Simulation summary

With r²SCAN, we obtain for tetragonal YMn4Ga4Al4 (space group #139) an elastic modulus c11 of 202 GPa, an elastic modulus c12 of 41.8 GPa, an elastic modulus c13 of 29.2 GPa, an elastic modulus c33 of 143 GPa, an elastic modulus c44 of 72.7 GPa and an elastic modulus c66 of 57.0 GPa.
Calculations on ScSi2 (space group Cmcm) with r²SCAN yield an elastic modulus c11 of 183 GPa, an elastic modulus c12 of 69.3 GPa, an elastic modulus c13 of 71.3 GPa, an elastic modulus c22 of 112 GPa, an elastic modulus c23 of 37.1 GPa and an elastic modulus c33 of 240 GPa.
With r²SCAN+rVV10, we obtain for monoclinic ordered CdGeAs1.5P0.5 (space group #5) an elastic modulus c46 of 0.6 GPa.
With r²SCAN, we obtain for monoclinic Sr2PdAl2 (space group #15) an elastic modulus c11 of 65.1 GPa, an elastic modulus c12 of 26.7 GPa, an elastic modulus c13 of 16.0 GPa, an elastic modulus c22 of 84.0 GPa, an elastic modulus c23 of 23.9 GPa and an elastic modulus c33 of 103 GPa.
Calculations on rhombohedral ZrFe6Ge4 (space group #166) with r²SCAN yield an elastic modulus c11 of 287 GPa, an elastic modulus c12 of 89.3 GPa, an elastic modulus c13 of 64.6 GPa, an elastic modulus c33 of 322 GPa, an elastic modulus c44 of 26.3 GPa and an elastic modulus c14 of -9.1 GPa.
Calculations on tetragonal ordered ScSb0.2As0.8 (space group #87) with r²SCAN yield an elastic modulus c11 of 180 GPa, an elastic modulus c12 of 47.6 GPa, an elastic modulus c13 of 33.0 GPa, an elastic modulus c33 of 189 GPa, an elastic modulus c44 of 42.5 GPa and an elastic modulus c66 of 56.6 GPa.
Calculations on CaZnPb (space group P63/mmc) with r²SCAN yield an elastic modulus c11 of 107 GPa, an elastic modulus c12 of 39.0 GPa, an elastic modulus c13 of 19.4 GPa, an elastic modulus c33 of 42.9 GPa and an elastic modulus c44 of 25.0 GPa.
Calculations on monoclinic Ba2AlSiP (space group #11) with r²SCAN+rVV10 yield an elastic modulus c46 of -2.9 GPa.
With r²SCAN, we obtain for orthorhombic SrCuGa2Si (space group #44) an elastic modulus c11 of 132 GPa, an elastic modulus c12 of 38.1 GPa, an elastic modulus c13 of 47.7 GPa, an elastic modulus c22 of 134 GPa, an elastic modulus c23 of 37.9 GPa and an elastic modulus c33 of 144 GPa.
With r²SCAN, we obtain for monoclinic PdAu2Zn6 (space group #12) an elastic modulus c46 of -3.4 GPa.
Calculations on tetragonal Ti5TaSn2 (space group #139) with r²SCAN yield an elastic modulus c11 of 213 GPa, an elastic modulus c12 of 72.4 GPa, an elastic modulus c13 of 92.2 GPa, an elastic modulus c33 of 210 GPa, an elastic modulus c44 of 74.3 GPa and an elastic modulus c66 of 5.4 GPa.
Calculations on La5Ga (space group C2/m) with r²SCAN yield an elastic modulus c46 of -3.3 GPa.